* β-phase Si3N4 (0001) surface with areal densities of 6.0 NH2/nm² and 6.0 NH/nm², band of the N-H stretch of hydrogen-bonded NH2 bonded to Hf and Si (one mode per cell) at the reacting site before the step N-HfCl3* + N2H4 → N-HfCl2(NHNH2)* + HCl (earlier: HfCl4 binds at N-H and loses Cl as HCl), 1.5 nm² cell: DFT-PBEsol avg. bond length (stretching bonds) 1.041 angstrom
* (101) surface of α-cristobalite SiO2 with 4.9 Q³ silanols/nm², band of the O-H stretch of hydrogen-bonded OH bonded to Si (the lower in wavenumber of 2 such; one mode per cell) at the reacting site after the step O-H* + SiMe3(OMe) → O-SiMe2(OMe)* + CH4, 1.6 nm² cell: r2SCAN+rVV10 (remark: the product may have lower forms) avg. bond length (stretching bonds) 0.980 angstrom, Cartesian force constant of the bonded pair projected onto the bond axis 40.8 eV/Å², H···O hydrogen-bond length 1.79 angstrom
* bare Ru(0001) surface, band of the symmetric C-H stretch of CH3 bonded to C (one mode per cell) at the reacting site after the step AlMe2(OiPr) → AlMe(OiPr)* + Me*, 1.0 nm² cell: rev-vdW-DF2 (remark: the product may have lower forms) avg. bond length (stretching bonds) 1.102 angstrom
* hydroxylated monoclinic HfO2(001), with 7.6 bridging OH per nm², band of the Mo-Cl stretch of Cl bonded to Mo (one mode per cell) at the reacting site before the step O-H* + O-MoO2Cl* → (O)2MoO2* + HCl (earlier: MoO2Cl2 binds at O-H and loses Cl as HCl), 1.1 nm² cell: r2SCAN+rVV10 avg. bond length (stretching bonds) 2.374 angstrom, Cartesian force constant of the bonded pair projected onto the bond axis 7.1 eV/Å²
* bare amorphous InGaZnO4, band of the symmetric Zn-O stretch of O bonded to Al and three Zn (mixed with the motion of the slab's own bonds; one mode per cell) at the reacting site before the step AlMe2* → AlMe* + Me* (earlier: AlMe3 monomer dissociates at its bond to Me), 1.2 nm² cell: r2SCAN+rVV10 (remark: one small patch, and a learned potential made the glass) avg. bond length (stretching bonds) 1.980 angstrom, Cartesian force constant of the bonded pair projected onto the bond axis 6.8 eV/Å²
* Si(100)-2×1 saturated with one OH and one H per dimer (OH groups aligned on one side of the row), band of the Si-O stretch of O bonded to Hf and Si (mixed with the antisymmetric Hf-O stretch of O bonded to Hf and Si; the lower in wavenumber of 2 such; one mode per cell) at the reacting site after the step O-H* + O-HfCl3* → (O)2HfCl2* + HCl (earlier: HfCl4 binds at O-H and loses Cl as HCl), 1.2 nm² cell: rev-vdW-DF2 (remark: the product may have lower forms) avg. bond length (stretching bonds) 1.688 angstrom